Q: What does hybrid DFT (HSE06) give for orthorhombic ordered W₀.₅Mo₀.₅O₃(100) surface [Amm2] (a half-occupied layer of O termination above WO₂, from the bulk band edges)?
A: The electron affinity is 6.01 eV.

Q: What does hybrid DFT (HSE06) give for tetragonal Ba₈ZrTi₇O₂₄(110) surface [I4mm] (a half-occupied layer of O termination above Ba₄ZrTi₃O₄, from the bulk band edges)?
A: The electron affinity is 3.63 eV.

Task: estimate the DFT (r2SCAN) result for hexagonal Sr₆GaN₅(0001) surface [P6₃/mcm] (a half-occupied layer of Sr termination above 2 N, from the bulk band edges) (remark: The ionisation energy lies outside the usual range, so it may be wrong).
Answer: electron affinity 1.79 eV

Task: estimate the r2SCAN+U result for the (10-10) surface of SrMgCoF6 [P-31c] (ending in Co (out of MgCo) over half a plane of F, half a plane of F, Mg (out of MgCo) and Sr2F4, from the bulk band edges).
Answer: electron affinity 2.03 eV

Task: estimate the DFT (r2SCAN) result for monoclinic Zn₂Ti₃O₈(111) surface [C2/m] (O termination above O and Ti, from the bulk band edges).
Answer: electron affinity 4.66 eV

Q: What does DFT (r2SCAN) give for 15R-ZnS(11-20) surface [R3m] (ZnS termination above ZnS, from the bulk band edges)?
A: The electron affinity is 3.54 eV.
When ZnS (zincblende, F-43m) is measured, the electron affinity is 3.9 eV.

Q: What does hybrid DFT (HSE06) give for the (20-1) surface of PdSiS3 [C2/m] (ending in S over Pd, from the bulk band edges)?
A: The electron affinity is 4.38 eV.

Task: estimate the hybrid DFT (HSE06) result for tetragonal Cu₂InAlS₄(100) surface [I-42m] (2 S termination above Cu₂InAl, from the bulk band edges).
Answer: electron affinity 3.45 eV